Calculated properties

hexafluorobutadiene adsorbed on hydroxylated monoclinic HfO2(001), with 7.6 bridging OH per nm², coverage 0.95 per nm², reacted: C4HF6 (with H from the surface, on Hf and O)
functional: HSE06-D3//r²SCAN+rVV10
remark: not checked against measurements; other products may be lower
reactive adsorption energy from the gas (negative if exothermic): -1.46 eV

Ti(NMe2)4 adsorbed on GaN(0001), with OH on three in four of the top Ga atoms and H2O on the rest, coverage 0.95 per nm², reacted: TiC8H25N4 (with H from the surface, on O)
functional: r²SCAN+rVV10
remark: not checked against measurements; the slab has an unscreened polarization field; the surface is metastable, as it has a lower form; other products may be lower
reactive adsorption energy from the gas (negative if exothermic): -1.34 eV

hexafluoroacetylacetone (enol) adsorbed on fluorinated bixbyite In2O3(111), with 3.4 bridging F per nm², coverage 0.56 per nm², reacted: split into C5HO2F6 (on In) and H (on O), 1 O-H bond opened
functional: r²SCAN+rVV10
remark: not checked against measurements; other products may be lower
reactive adsorption energy from the gas (negative if exothermic): -2.02 eV

TaCl5 on pristine TiN(111) with an outermost Ti layer, coverage 1.08 per nm², reacted: split into TaCl3 (on Ti) and 2 × Cl (on Ti), 2 Ta-Cl bonds opened
functional: r²SCAN+rVV10
remark: this method missed its lab check; the slab's magnetism is unchecked; the slab's magnetism is probably much exaggerated; other products may be lower
reactive adsorption energy from the gas (negative if exothermic): -7.75 eV